| Compound | Symmetry | System | Functional | Remark | Result |
|---|---|---|---|---|---|
| tetragonal strontium titanate | - | vacancy–H complex (Va_Ti–Hᵢ), defect charge -3, near-Cs geometry, strictly C1 | PBEsol at r²SCAN's lattice | the perfect host has unstable modes in r2SCAN | bond length H-O (at the defect) 0.987 Å; distance H···O (to the nearest acceptor that the defect's H faces) 2.153 Å |
| rhombohedral lanthanum aluminate | R3̄c | H–H complex (Hᵢ–Hᵢ), +2 charge state, Ci symmetry | PBEsol at r²SCAN's lattice | - | bond length H-O (the 2nd shortest at the defect) 1.000 Å; distance H···O (to the nearest acceptor that the other of the defect's two H faces) 1.8 Å; bond length H-O (the shortest at the defect) 1.000 Å; distance H···O (to the nearest acceptor that one of the defect's two H faces) 1.796 Å |